DFT results

| formula | symmetry | method | Reuss bound on the bulk modulus at T = 300 K calculated with r²SCAN+U [GPa] |
|---|---|---|---|
| Li₂FeScO₄ | I4̄m2 | r2SCAN+U, Reuss's bound at 300 K | 111.3 |
| Mg₂MoO₄ | Pbca | r2SCAN+U, Reuss's bound at 300 K | 161.3 |